Simulation summary

## K3Ag3BiP (R3m)
vdW-DF3-opt2 results
harmonic mean of the directional hole effective masses: 0.590 m_e
ΔE_mix vs. R-3m K3Ag3Bi2 and R-3m K3Ag3P2: 15.53 meV per atom